Simulation summary

We ran DFT (PBEsol) on a (11$\bar{2}$0) slab of Pd-Au compound PdAu (approximately 8 Å thick) (remark: doubtful) and found that its out-of-plane distance between the outermost atoms is 7.045 Å.

When a (010)-oriented surface of W-Mn compound WMn [No. 35] (6.4 Å slab) is calculated with DFT (PBEsol), the density of states within about 0.2 eV of the Fermi energy is 1.222 states/eV per atom, the spin polarization ratio near the Fermi energy is 17.43 % and the maximum site-projected spin moment is 1.784 Bohr magnetons.

When a neutral Se vacancy in Cd4SeTe3 [P3m1] (32-atom cell) is calculated with DFT (PBEsol), the mean outward NN displacement Δr around the defect is -0.195 Å and the max. displacement of host atoms is 1.009 Å.

When a (001)-oriented surface of yttrium niobium oxide YNbO$_4$ [No. 4] (5.3 Å slab) is calculated with SevenNet-l3i5 (machine-learned potential), the γ$_{surf}$ is 1.59 J/m².

When ordered In$_{0.5}$Ga$_{0.5}$N [No. 156] is calculated with DFT (LDA), the V/N is 13.0 Å^3/atom.

We ran DFT (PBE) on Nb$_{\mathrm{W}}$ in Ta-W compound TaW$_2$ [No. 69] (-1.2% biaxial strain in the (001) plane (cubic {110}), 4.17% Nb substitution) and found that its lattice parameter a is 3.177 Å, its lattice parameter b is 4.519 Å, its unit cell dimension c is 13.82 Å, its average distance from the dopant site to its 14 nearest neighbors is 2.968 Å and its change in cell volume per atom is 0.270 %.

We ran HSE06@PBE on a (110) slab of ordered Mg$_{0.5}$Zn$_{0.5}$O (roughly 8 Å in thickness, a {100} face of the cubic parent, outermost zinc substituted with tin) and found that its calculated smallest valence-to-conduction band gap at the same k-point is 3.767 eV.

We ran DFT (PBEsol) on a (11$\bar{2}$0)-oriented surface of strontium zinc antimonide SrZn$_2$Sb$_2$ [No. 164] (9.0 Å slab) and found that its VBM depth below vacuum is 3.79 eV.

When Hf3ZrS5Se3 [Pm] is calculated with PET-MAD-S 1.6+D3(BJ) (machine-learned potential), the shear modulus (VRH average) is 23.08 GPa, the Young's modulus E in the Hill approximation is 56.78 GPa and the isotropic Poisson ratio (VRH) is 0.230.

We ran DFT (r2SCAN) on the Li-Y-Ga compound LiYGa$_4$ [No. 187] and found that its density of states within about 0.2 eV of the Fermi energy is 0.078 states/eV per atom.

We ran HSE06@PBE on the (11-20) surface of Ga2AlAs3 [P3m1] (4.1 Å film) and found that its E$_{vac}$ − E$_{CBM}$ is 3.37 eV.

When a (010)-oriented surface of Ti-W compound TiW$_2$ [No. 65] (20.2 Å slab) is calculated with DFT (r2SCAN), the density of states within about 0.2 eV of the Fermi energy is 0.929 states/eV per atom.

When Pt3Pd2Ni3Si4 [Pm] is calculated with DFT (PBE), the lattice parameter a is 6.295 Å, the lattice parameter b is 3.594 Å, the unit cell dimension c is 7.180 Å, the ρ is 11.11 g/cc, the average nearest-neighbor distance ⟨d$_{NN}$⟩ is 2.345 Å and the conventional unit cell angle β is 90.72 °.

When ordered Cs$_{0.5}$Na$_{0.25}$Li$_{0.25}$HO [No. 8] is calculated with DFT (PBE), the electron effective mass m* is 0.50 mₑ.

We ran DFT (PBEsol) on a (11$\bar{2}$0)-oriented surface of wurtzite BeTe (4.0 Å slab) and found that its VBM depth below vacuum is 5.95 eV.

When the (110) surface of Mo2Cr [I4/mmm] (8.7 Å film) is calculated with DFT (PBE) (remark: doubtful), the density of states within about 0.2 eV of the Fermi energy is 1.057 states/eV per atom.